{"compound": "the gas-phase dissociation AlMe(PH3) → AlMe + PH3", "method": "B2GP-PLYP-D3(BJ)//ωB97X-D3(BJ)", "remark": "not checked against measurements", "bond dissociation energy at 0 K [eV]": 0.13}